{"compound": "LuIrAl", "space_group": "P-62m", "system": "-3.6% biaxial strain in the (0001) plane", "method": "TM", "remark": "doubtful", "energy relative to the unstrained cell [meV/atom]": 16.95}
{"compound": "V4CrMn", "space_group": "P4/mmm", "system": "+2.4% biaxial strain in the (100) plane", "method": "PET-OMat-S (machine-learned potential)", "energy relative to the unstrained cell [meV/atom]": 15.91, "mean in-plane stress, positive in tension [GPa]": 8.302}